compound & system & theory & remark & result \\
\hline
elementary step PtF6* + * → PtF5* + F* on Pt(111) & - & RPBE//rev-vdW-DF2 & this method puts whole depositions too far uphill & reaction energy (each species adsorbed separately) 0.00 eV \\
bare IrO2(110) & etch step *OH + *OH → *O + H2O(g) (H2O forming from OH and a neighbouring OH; once the site has reacted with 2 HCl), 1.20 nm² cell & RPBE//r²SCAN+rVV10 & not checked against measurements; a structure isn't fully relaxed; its electronic state is in doubt; the initial surface may have a lower form & reaction energy (to the separated products) 2.58 eV \\
the reaction cyclo[C(CH3)(NCH3)N(CH3)SiH]* → cyclo[C(CH3)(NCH3)N(CH3)Si]* + H* on Co(0001) & - & rev-vdW-DF2 & not checked against measurements & reaction energy (each species adsorbed separately) -0.40 eV \\
the reaction Hf(CH3)* → Hf* + CH3* on Hf/N-terminated HfN(100) & - & RPBE//rev-vdW-DF2 & this method puts whole depositions too far uphill & reaction energy (each species adsorbed separately) 0.47 eV \\
ScF3(100) at its fivefold site & ligand transfer F* + AlCl(CH3)2 → Cl* + AlF(CH3)2, which hands Cl to a top Sc atom (originally bonded to 5 F; already with 2 Cl in place of as many F), 1.62 nm² cell & rev-vdW-DF2//r²SCAN+rVV10 & not checked against measurements; other bonds change too & reaction energy (from the separated reactants to the separated products) -0.24 eV; reaction energy (from the separated reactants to the adsorbed products, before desorption) -1.25 eV; desorption energy of the gaseous product 1.01 eV \\
reaction AlH2(N(CH3)3)* → AlH(N(CH3)3)* + H* on Al/Cu-terminated θ-CuAl2(101) & - & RPBE//rev-vdW-DF2 & this method puts whole depositions too far uphill & reaction energy (each species adsorbed separately) -0.21 eV \\
reaction SiF3N(CH3)2* → N(CH3)2* + SiF3* on Si/Ti-terminated C54-TiSi2(131) (axes a < b < c) & - & r²SCAN+rVV10//rev-vdW-DF2 & not checked against measurements & reaction energy (each species adsorbed separately) -0.75 eV \\
reaction Ir(EtCp)* + O* → Ir* + cyclo[C(CH2CH3)(O)CHCHCHCH]* on Ir(100) & - & r²SCAN+rVV10//rev-vdW-DF2 & this method puts whole depositions too far uphill & reaction energy (each species adsorbed separately) 0.69 eV \\
uncovered W(110) surface & reaction NH2* → NH* + H* (ligand's decomposition on a metal; following NH3 → NH2* + H), in-plane supercell area 1.13 nm² & rev-vdW-DF2//r²SCAN+rVV10 & not checked against measurements & reaction energy -0.91 eV; reaction energy (to the product, at the best site found) -0.95 eV \\
otherwise clean Si(001)-2×1, with its top layer of Ge & reaction SiHCl* → SiH* + Cl* (decomposition of an adsorbed fragment; the group's Cl moves to a surface Ge atom that is two bonds from its site) bridging the two atoms of one dimer (Ge and Ge), 2.36 nm² cell & rev-vdW-DF2//r²SCAN+rVV10 & not checked against measurements; other bonds change too & reaction energy 0.41 eV \\
Ta3N5 in the amorphous state & reaction Ta-N + HBr → Ta-Br + H-N of one molecule with one Ta-N bond, 3 typical bonds, averaged & PBE0-D3(BJ) on r²SCAN+rVV10 geometries & the same calculation in r2SCAN+rVV10 missed its lab check on reaction energies; a learned potential made the glass; the search is unsure in glasses with a metal; many such bonds gave no path; at some sites the attacked bond doesn't fully break; the energy may include a settling of the glass; at some sites the energy may include a settling of the glass & reaction energy (from the free gas and the empty glass, negative if favourable) 1.65 eV \\
dissociation of adsorbed CpH into adsorbed Cp and H on Al/Ru-terminated RuAl(110) & - & RPBE//rev-vdW-DF2 & not checked against measurements & reaction energy (each species adsorbed separately) -0.23 eV \\